compound; space group; functional; remark; formation energy referenced to the C2/m phases of Co5Ga and Fe5Ga [meV/atom]
Fe3Co2Ga; C2/m; r²SCAN; doubtful: the cell and its end members may not have kept one structure; -58.12